Calculated properties

## Bi2Te3(0001) (R-3m) on an Ag5SbS4(010) (Cmc21) substrate
r²SCAN+rVV10 with HSE06 band edges results
valence offset (film less substrate): 0.69 eV
conduction offset (film less substrate): -0.70 eV

## MnSn4Se5 (space group I4)
r²SCAN with spin–orbit coupling results
orbital moments (spins along [1 −0.71 0.38], Mn): 0.013 μB
orbital moments (spins along [0.70 1 0.05], Mn): 0.013 μB

## ScAlN2 (space group Pmc21), Al on Sc's site, in the growth that favours it most
r²SCAN with HSE06 band edges results
remark: Its formation energy is below zero at every Fermi level, so either the crystal takes up this defect in bulk, or a competing phase that would limit it isn't listed
formation energy with Fermi level in mid gap: -0.35 eV

## ordered Ga0.8Al0.2Sb (space group R3m), hole carriers
r²SCAN with spin–orbit coupling results
remark: The undoped crystal's own electrons and holes change the coefficient by 10 μV/K or more up to 10¹⁸ per cm³ at 600 K and up to 10¹⁹ at 900 K, and the second set's often at heavier doping and lower temperature too. Those values, of which some even have their sign reversed, hang on the gap, and on giving electrons and holes the same relaxation time. r2SCAN usually makes a gap too narrow. HSE06 gives these bands a gap of 0.76 eV
highest power factor over relaxation time (600 K): 13 ×10¹⁰ W/(m K² s)
highest power factor over relaxation time (900 K): 27 ×10¹⁰ W/(m K² s)

## Al2La6C (space group Fm-3m)
r²SCAN results
cohesive energy: 4.55 eV/atom
states at Fermi level: 0.51 per eV per atom
unenhanced Sommerfeld coefficient: 10.80 mJ/(mol K²)

## Nb2CuTl3Se12 (space group P21/c), on the r2SCAN+rVV10 structure
G₀W₀@r²SCAN results
calculated band gap: 1.73 eV

## AlInAs2(001) (P-4m2) [zincblende (100)] on a Pb2ZrTiO6(110) (I4mm) [perovskite (100)] substrate
r²SCAN+rVV10 with HSE06 band edges results
remark: this method missed its lab check
valence offset (film less substrate): 2.56 eV
conduction offset (film less substrate): 0.84 eV

## Mo8Sr5Ba3O24 (space group P222)
r²SCAN+U shifted to the HSE06 gap results
refractive index at 589 nm: 2.26